formula	space group	system	method	remark	result
gaseous TaCl5(CO)	-	name: carbonylpentachlorotantalum	ωB97M-V without VV10//ωB97X-D3(BJ)	-	permanent dipole moment 1.34 D
amorphous InGaZnO4	-	Ga atom (bonded to 4 O; 2.98 Å from the defect) at an O vacancy holding one H (charge +1; as H on metal; the missing O was bonded to 1 In and 2 Zn; nearest metals Zn at 2.0 Å, In at 2.1 Å, Zn at 2.3 Å, Ga at 2.8 Å and Ga at 3.0 Å)	r²SCAN	such values missed their lab check; a learned potential made the glass	⁷¹Ga quadrupolar coupling constant C_Q 14.9 MHz; quadrupolar asymmetry 0.21
the aqueous cleavage of the Si-N bond of Si(NH2)2F-NHSiH3 (a cluster model of silicon nitride) by HF2⁻	-	1 further explicit water, etchant at 1 mol/L, associative path	ωB97M-V/SMD//B3LYP-D4	this method missed its lab check; with so few waters the separated reactants lie too high, so the etchant seems too reactive	ΔE_elec of the reactant complex vs. separated reactants -29.7 kJ mol⁻¹; electronic energy of TS1 (Si–F bond formation and H transfer) relative to the separated reactants -18.3 kJ mol⁻¹; electronic energy of adduct IM1 with respect to the separated reactants -51.1 kJ mol⁻¹; electronic energy of TS2 (2 H transfers) relative to the separated reactants -39.2 kJ mol⁻¹; relative electronic energy of the second intermediate (adduct, separated reactants set to zero) -90.7 kJ mol⁻¹; relative electronic energy of TS3 (Si–F bond forming, separated reactants = 0) -39.6 kJ mol⁻¹
beta-Ga2O3	C2/m, No. 12	O-Ge pair (O(i)–Ge(Ga)), charge +1, on the Ga site with 6 O at 1.94 to 2.08 Å and the O site with 3 Ga at 1.84 to 1.94 Å, atom: O with 1 O at 1.43 Å and 2 Ga at 1.87 to 1.93 Å, bonded to the defect's own O	r²SCAN ΔSCF	such values missed their lab check	O 1s binding energy shift with respect to the corresponding site in the pristine bulk 2.52 eV; ΔEB(O 1s) relative to the perfect-crystal O site average 2.30 eV; O 1s initial-state CLS vs. the equivalent site in defect-free bulk 2.34 eV; final-state contribution to the O 1s core-level shift relative to the same site in the perfect crystal 0.18 eV
reaction Rh(cod)Cp(g) + 1/9 (CH3)3CNH2(g) → Rh(s) + 5/6 cod(g) + 7/6 CpH(g) + 5/18 CH3CCH(g) + 1/9 HCN(g)	-	cod: 1,5-cyclooctadiene	optB88-vdW//rev-vdW-DF2	this method missed its lab check, putting depositions too far uphill	ΔEel for the reaction 1.19 eV; Gibbs reaction energy at 200 °C, all gases at 1 bar each -0.07 eV; Gibbs reaction energy at 300 °C, all gases at 1 bar each -0.32 eV; Gibbs reaction energy at 400 °C, all gases at 1 bar each -0.56 eV
gas-phase reaction TiBr4 + HF → TiFBr3 + HBr	-	-	ωB97M-V//PBE0-D3(BJ)	not checked against measurements; the barrier from the reactants' complex may be much higher	Δ‡H (one step, 298 K, from separated reactants) 34.8 kJ mol⁻¹; one-step Gibbs free energy barrier at 298 K and 1 bar relative to the separated reactants 72 kJ mol⁻¹; one-step Gibbs free energy barrier at 500 K and 1 bar relative to the separated reactants 98 kJ mol⁻¹; one-step Gibbs free energy barrier at 700 K and 1 bar relative to the separated reactants 124 kJ mol⁻¹
P42/mnm phase of SnO2 containing 1.1×10²¹ fluorine atoms per cm³ in place of 2.08% of its oxygen atoms	-	periodic charge-neutral doping, pristine r2SCAN lattice constants, SOC not included	TASK on r²SCAN geometries	not checked against measurements	no. of mobile electrons per dopant atom 1
gaseous Zn(dmae)⁺	-	cation of: (2-dimethylaminoethoxo)zinc	ωB97M-V//ωB97X-D3(BJ)	the ion is at best metastable	spin multiplicity of the lowest electronic state 1
reaction of adsorbed AlH3Cl with adsorbed WOCl3 to form adsorbed WHOCl3 and AlH2Cl on W(110)	-	-	optB88-vdW//rev-vdW-DF2	this method puts whole depositions too far uphill	surface reaction energy ΔE, each adsorbate in its own cell 0.55 eV
an isolated pair of neutral Rb and Sr atoms	-	lowest electronic state found	scalar-relativistic r²SCAN	-	highest occupied orbital eigenvalue εH at 0.7 Å -2.83 eV; highest occupied orbital eigenvalue εH at 0.8 Å -2.82 eV; highest occupied orbital eigenvalue εH at 0.9 Å -2.90 eV; highest occupied orbital eigenvalue εH at 1 Å -3.09 eV; highest occupied orbital eigenvalue εH at 1.1 Å -3.07 eV; highest occupied orbital eigenvalue εH at 1.2 Å -3.22 eV
SiC (polytype 3C, space group F-43m, dopant P, Si-site dopant occupancy 3.7%, concentration 1.8×10²¹ cm⁻³)	-	periodic charge-neutral doping, pristine r2SCAN lattice constants, SOC not included	r²SCAN	not checked against measurements	Fermi energy referenced to the CBM (RBA, dopant-free host, same electron density) 0.711 eV; Fermi-level DOS of the undoped crystal in the rigid-band approximation (RBA) at the same electron density n 4.3e+21 per eV per cm³
an O vacancy in amorphous In-Ga oxide (In:Ga = 3:1)	-	180-atom sample no. 2, Fermi level at the conduction band minimum, against ½O2	r²SCAN	a learned potential made the glass; not checked against measurements	defect formation energy at the lowest-energy site, q = +2 1.19 eV; defect formation energy at the lowest-energy site, q = 0 2.51 eV